Formula  Space group  Method  Mean interatomic distance between vanadium and its 16 nearest neighbouring atoms [Å]
HfVCo2Si2  Pmn21, no. 31  r²SCAN  2.872